DFT results

| crystal | symmetry | functional | result |
|---|---|---|---|
| Ag2AlSnTe4 | I-4 | r²SCAN+rVV10 | zz component of the Al electric-field-gradient tensor in its principal axis system 0.27 ×10²¹ V/m²; asymmetry parameter of the electric field gradient at Al 0.00; magnitude of e²qQ/h at the Al site 0.946 MHz; highest Al NQR frequency 0.284 MHz; zz component of the Sn electric-field-gradient tensor in its principal axis system -1.45 ×10²¹ V/m²; asymmetry parameter of the electric field gradient at Sn 0.00 |
| rhombohedral Co9WV2 | R3m | r2SCAN | V spin moment magnitude (with SOC) 1.04 μB; W spin moment magnitude (with SOC) 0.31 μB; total spin magnetic moment with spin-orbit coupling 4.81 μB per formula unit |
| monoclinic C16H16N2O4Se | C2/c | r²SCAN+rVV10 | formation energy per atom -0.23 eV per atom |
| tetragonal CmMnPO | P4/nmm | r2SCAN | P 3p orbital occupancy per atom 4.2; P 3p-band center vs. VBM (occupied states) -3.07 eV; O 2p orbital occupancy per atom 4.7; O 2p-band center vs. VBM (occupied states) -4.25 eV |